{"compound": "titanium aluminide (TiAl)", "space_group": "P4/mmm, tetragonal", "system": "random distribution of titanium vacancies, 6% of Ti sites, equivalent to 2.9 per 100 total lattice sites", "method": "PBEsol", "typical nearest-neighbor distance d(Ti–Ti) [Å]": 2.78, "typical nearest-neighbor distance from Ti to Al [Å]": 2.79, "typical nearest-neighbor distance d(Al–Al) [Å]": 2.78}
{"compound": "TaC", "space_group": "Fm-3m", "system": "randomly placed Ti atoms on Ta sites, 12.0 per 100 lattice sites, or 24% of the Ta sites", "method": "PBEsol", "typical nearest-neighbor distance d(Ti–Ti) [Å]": 3.08, "typical nearest-neighbor distance from Ti to Ta [Å]": 3.08, "typical nearest-neighbor distance from Ti to C [Å]": 2.17, "typical nearest-neighbor distance d(Ta–Ta) [Å]": 3.10, "typical nearest-neighbor distance from Ta to C [Å]": 2.19, "typical nearest-neighbor distance d(C–C) [Å]": 3.09}
{"compound": "TiSi2", "space_group": "Cmcm", "system": "randomly placed Ti vacancies, 12.1 per 100 lattice sites, or 36% of the Ti sites", "method": "PBEsol", "remark": "a cell changed shape, which a film might not allow", "typical nearest-neighbor distance d(Ti–Ti) [Å]": 3.13, "typical nearest-neighbor distance from Ti to Si [Å]": 2.53, "typical nearest-neighbor distance d(Si–Si) [Å]": 2.43}
{"compound": "titanium trialuminide (Al3Ti)", "space_group": "I4/mmm, tetragonal", "system": "chemical (antisite) disorder, tetragonal D022, degree of long-range order 0.00 on a scale from 0 for random to 1 for ordered", "method": "PBEsol", "remark": "a cell changed shape, which a film might not allow", "typical nearest-neighbor distance d(Ti–Ti) [Å]": 2.80, "typical nearest-neighbor distance from Ti to Al [Å]": 2.75, "typical nearest-neighbor distance d(Al–Al) [Å]": 2.78}